Simulation summary

We ran PBEsol on Sc$_{4}$PtNi$_{2}$Al (R-3m, rhombohedral) (-1.5% biaxial strain in the (0001) plane) and found that its density of states within about 0.2 eV of the Fermi level is 0.698 states/eV per atom, its energy relative to the unstrained cell is 4.652 meV/atom and its mean in-plane stress, positive in tension is -2.968 GPa.
When YAg$_{5}$ (C2/m, monoclinic) is calculated with PBEsol (remark: doubtful: it relaxed to a cell whose proportions differ from the given one's by over 8%), the lowest optical phonon at the zone centre (negative if imaginary) is 70.98 cm⁻¹.